Computed values

r²SCAN+rVV10 gives HF on the TiN(111) surface with a full monolayer of F substituting for the next N layer (molecular adsorption, coverage 1.08 nm⁻²) (remark: an idealized termination) a slab deformation energy of 0.02 eV, an E_def(adsorbate) of 0.01 eV, an adsorbate-slab interaction energy, excluding deformation energies of -0.19 eV, an E_c^nl contribution to E_ads of -0.06 eV, a ΔE_ZPE on adsorption of 0.05 eV and a maximum harmonic frequency of the adsorbate of 3955 1/cm.

r²SCAN+rVV10 predicts that atomic F adsorbed on bare anatase TiO2(101) (coverage of 0.86 nm⁻²) has a slab deformation energy of 2.31 eV, an adsorbate-slab interaction energy, excluding deformation energies of -4.22 eV, an E_c^nl contribution to E_ads of -0.05 eV, a ΔE_ZPE on adsorption of 0.06 eV and a maximum harmonic frequency of the adsorbate of 728 1/cm.

r²SCAN+rVV10 predicts that ZrF4 adsorbed on hydroxylated α-Al2O3(0001), with 15.3 bridging OH per nm² (coverage 0.73 per nm², intact) has a slab deformation energy of 1.06 eV, an E_def(adsorbate) of 1.56 eV, an adsorbate-slab interaction energy, excluding deformation energies of -5.02 eV, an E_c^nl contribution to E_ads of -0.37 eV, a ΔE_ZPE on adsorption of 0.04 eV and a maximum harmonic frequency of the adsorbate of 647 1/cm.

r²SCAN+rVV10 gives MgCp2 adsorbed on bare W(110) (molecular adsorption, coverage 0.88 nm⁻²) (remark: partly dissociated, with a bond stretched by over 18%) a slab deformation energy of 0.78 eV, an E_def(adsorbate) of 6.38 eV, an adsorbate-slab interaction energy, excluding deformation energies of -10.16 eV and an E_c^nl contribution to E_ads of -1.10 eV.

r²SCAN+rVV10 predicts that EtNH2 adsorbed on hydroxylated monoclinic HfO2(-111), with 2.3 terminal OH and 2.3 bridging OH per nm² (molecular adsorption, coverage 0.76 nm⁻²) has a slab deformation energy of 0.23 eV, an E_def(adsorbate) of 0.02 eV, an adsorbate-slab interaction energy, excluding deformation energies of -1.88 eV and an E_c^nl contribution to E_ads of -0.28 eV.

r²SCAN+rVV10 predicts that ZrCp(NMe2)3 adsorbed on Si(110), with one H on each top Si atom (molecular adsorption, coverage 0.80 nm⁻²) has a slab deformation energy of 0.01 eV, an E_def(adsorbate) of 0.04 eV, an adsorbate-slab interaction energy, excluding deformation energies of -0.62 eV and an E_c^nl contribution to E_ads of -0.49 eV.

r²SCAN+rVV10 gives MeCHO adsorbed on α-cristobalite SiO2(101) with 2.4 OSiMe3 and 2.4 OH per nm² (molecular adsorption, coverage 0.61 nm⁻²) (remark: distant slab atoms move, so it may depend on the cell's size; one of several forms of this termination; at best metastable, as a reacted form is lower in r2SCAN+rVV10) a slab deformation energy of 0.22 eV, an E_def(adsorbate) of 0.02 eV, an adsorbate-slab interaction energy, excluding deformation energies of -0.93 eV and an E_c^nl contribution to E_ads of -0.29 eV.

r²SCAN+rVV10 predicts that O₂/InP(110), clean surface (molecular adsorption, coverage 0.68 nm⁻²) (remark: a bond of the surface opens) has a slab deformation energy of 1.81 eV, an E_def(adsorbate) of 2.25 eV, an adsorbate-slab interaction energy, excluding deformation energies of -5.21 eV, an E_c^nl contribution to E_ads of -0.10 eV, a ΔE_ZPE on adsorption of 0.03 eV and a maximum harmonic frequency of the adsorbate of 723 1/cm.

r²SCAN+rVV10 predicts that H₂O on Si₀.₅Ge₀.₅(100) whose Si–Ge dimers carry OH on Si and H on Ge, alternating sides along the row (molecular adsorption, coverage 0.82 nm⁻²) (remark: one random arrangement of the alloy) has a slab deformation energy of 0.05 eV, an E_def(adsorbate) of 0.00 eV, an adsorbate-slab interaction energy, excluding deformation energies of -0.73 eV, an E_c^nl contribution to E_ads of -0.10 eV, a ΔE_ZPE on adsorption of 0.08 eV and a maximum harmonic frequency of the adsorbate of 3761 1/cm.

r²SCAN+rVV10 predicts that Zr(NEtMe)4 adsorbed on a free monolayer of MoS2 (molecular adsorption, coverage 0.72 nm⁻²) has a slab deformation energy of 0.00 eV, an E_def(adsorbate) of 0.28 eV, an adsorbate-slab interaction energy, excluding deformation energies of -1.15 eV and an E_c^nl contribution to E_ads of -0.88 eV.

r²SCAN+rVV10 predicts that H₂ on mixed F/NH-terminated β-Si₃N₄(0001), 6.0 F and 6.0 NH per nm² (molecular adsorption, coverage 0.67 nm⁻²) has a slab deformation energy of 0.00 eV, an E_def(adsorbate) of 0.00 eV, an adsorbate-slab interaction energy, excluding deformation energies of -0.07 eV, an E_c^nl contribution to E_ads of -0.04 eV, a ΔE_ZPE on adsorption of 0.05 eV and a maximum harmonic frequency of the adsorbate of 4399 1/cm.

r²SCAN+rVV10 predicts that NF₃ on bare NiSi(010), Miller indices referred to the Pnma cell with b as the short axis (molecular adsorption, coverage 0.89 nm⁻²) (remark: the thin slab distorts; the surface is metastable, as it has a lower form; at best metastable, as a reacted form is lower in r2SCAN+rVV10) has a slab deformation energy of 0.11 eV, an E_def(adsorbate) of 0.00 eV, an adsorbate-slab interaction energy, excluding deformation energies of -0.56 eV, an E_c^nl contribution to E_ads of -0.21 eV, a ΔE_ZPE on adsorption of 0.01 eV and a maximum harmonic frequency of the adsorbate of 876 1/cm.

r²SCAN+rVV10 gives Hf(NEtMe)4 adsorbed on bare Mo(110) (coverage 0.65 per nm², intact) a slab deformation energy of 0.37 eV, an E_def(adsorbate) of 1.74 eV, an adsorbate-slab interaction energy, excluding deformation energies of -5.82 eV and an E_c^nl contribution to E_ads of -1.58 eV.

r²SCAN+rVV10 predicts that tricarbonyl(1,3-cyclohexadiene)ruthenium adsorbed on bare α-MoO3(010) (molecular adsorption, coverage 0.77 nm⁻²) (remark: the gap nearly closes, so it's sensitive to the cell and method) has a slab deformation energy of 0.03 eV, an E_def(adsorbate) of 0.02 eV, an adsorbate-slab interaction energy, excluding deformation energies of -0.59 eV and an E_c^nl contribution to E_ads of -0.40 eV.

r²SCAN+rVV10 predicts that AlCl3 adsorbed on hydroxylated β-Ga2O3(010), with 5.8 terminal OH and 5.8 bridging OH per nm² (coverage 0.73 per nm², intact) (remark: at best metastable, as a reacted form is lower in r2SCAN+rVV10) has a slab deformation energy of 2.04 eV, an E_def(adsorbate) of 3.20 eV, an adsorbate-slab interaction energy, excluding deformation energies of -7.90 eV, an E_c^nl contribution to E_ads of -0.54 eV, a ΔE_ZPE on adsorption of 0.05 eV and a maximum harmonic frequency of the adsorbate of 468 1/cm.

r²SCAN+rVV10 predicts that adsorbed Si₂Cl₆ on a bare monoclinic ZrO₂ (1̄11) surface (molecular adsorption, coverage 0.75 nm⁻²) (remark: at best metastable, as a reacted form is lower in r2SCAN+rVV10) has a slab deformation energy of 1.30 eV, an E_def(adsorbate) of 2.27 eV, an adsorbate-slab interaction energy, excluding deformation energies of -5.62 eV and an E_c^nl contribution to E_ads of -0.71 eV.

r²SCAN+rVV10 predicts that InMe3 adsorbed on bare CoSi2(111), ending in a Si-Co-Si trilayer (molecular adsorption, coverage 0.91 nm⁻²) (remark: at best metastable, as a reacted form is lower in r2SCAN+rVV10) has a slab deformation energy of 0.00 eV, an E_def(adsorbate) of 0.49 eV, an adsorbate-slab interaction energy, excluding deformation energies of -1.36 eV and an E_c^nl contribution to E_ads of -0.45 eV.

r²SCAN+rVV10 predicts that atomic H adsorbed on AlN(10-10), with one F on each top Al and one H on each top N (coverage of 1.08 nm⁻²) has a slab deformation energy of 0.00 eV, an adsorbate-slab interaction energy, excluding deformation energies of -0.11 eV, an E_c^nl contribution to E_ads of -0.04 eV, a ΔE_ZPE on adsorption of 0.03 eV and a maximum harmonic frequency of the adsorbate of 256 1/cm.

r²SCAN+rVV10 gives B2H6 adsorbed on hydroxylated bixbyite Y2O3(111), with 3.1 bridging OH per nm² (coverage 0.52 per nm², intact) (remark: at best metastable, as a reacted form is lower in r2SCAN+rVV10) a slab deformation energy of 0.02 eV, an E_def(adsorbate) of 0.02 eV, an adsorbate-slab interaction energy, excluding deformation energies of -0.58 eV and an E_c^nl contribution to E_ads of -0.20 eV.

r²SCAN+rVV10 predicts that AlMe3 adsorbed on 4H-SiC(0001), with one OH on each top Si atom (molecular adsorption, coverage 1.02 nm⁻²) (remark: an idealized termination) has a slab deformation energy of 0.29 eV, an E_def(adsorbate) of 0.48 eV, an adsorbate-slab interaction energy, excluding deformation energies of -1.61 eV and an E_c^nl contribution to E_ads of -0.36 eV.

r²SCAN+rVV10 gives H₂Se/NiAl(110), clean surface (molecular adsorption, coverage 1.08 nm⁻²) (remark: at best metastable, as a reacted form is lower in r2SCAN+rVV10) a slab deformation energy of 0.20 eV, an E_def(adsorbate) of 0.01 eV, an adsorbate-slab interaction energy, excluding deformation energies of -0.71 eV, an E_c^nl contribution to E_ads of -0.20 eV, a ΔE_ZPE on adsorption of 0.06 eV and a maximum harmonic frequency of the adsorbate of 2290 1/cm.

r²SCAN+rVV10 gives Hf(OtBu)4 adsorbed on bare Cu(111) (molecular adsorption, coverage 0.67 nm⁻²) a slab deformation energy of 0.25 eV, an E_def(adsorbate) of 2.20 eV, an adsorbate-slab interaction energy, excluding deformation energies of -4.02 eV and an E_c^nl contribution to E_ads of -1.57 eV.

r²SCAN+rVV10 gives AlMe2Cl adsorbed on GaN(10-10), with one OH on each top Ga and one H on each top N (molecular adsorption, coverage 1.01 nm⁻²) a slab deformation energy of 0.46 eV, an E_def(adsorbate) of 0.45 eV, an adsorbate-slab interaction energy, excluding deformation energies of -2.85 eV and an E_c^nl contribution to E_ads of -0.36 eV.

r²SCAN+rVV10 predicts that NF₃(ads) on clean Ru(0001) (molecular adsorption, coverage 0.99 nm⁻²) (remark: at best metastable, as a reacted form is lower in r2SCAN+rVV10) has a slab deformation energy of 0.12 eV, an E_def(adsorbate) of 0.06 eV, an adsorbate-slab interaction energy, excluding deformation energies of -0.81 eV, an E_c^nl contribution to E_ads of -0.28 eV, a ΔE_ZPE on adsorption of -0.02 eV and a maximum harmonic frequency of the adsorbate of 699 1/cm.